## low-density amorphous InGaZnO$_{4}$ (5.53 g/cm³), O atom (bonded to 2 In and 1 Ga; 3.36 Å from the defect) at an O vacancy holding two H (charge 0; as two H on metals; the missing O was bonded to 2 In and 2 Zn; nearest metals In at 2.0 Å, Zn at 2.2 Å, In at 2.3 Å, Zn at 2.5 Å and Zn at 3.5 Å)
LAK on r²SCAN geometries results
remark: such values missed their lab check; a learned potential made the glass
¹⁷O quadrupole coupling C_Q (eQV_zz/h): 3.60 MHz